Computed values

compound	case	method	remark	thermodynamic charge transition level ε(+1/0) referenced to the GaAs valence band maximum [eV]
O vacancy near the Al₂O₃/Ga-terminated GaAs(001) interface	1.3 Å into the amorphous Al2O3 from interface 2, the lower cation-terminated (001) face of GaAs against Al2O3, at a site bonded to 2 Al + 1 Ga	HISS	one site in one model; the same calculation in HSE06 missed its lab check	1.03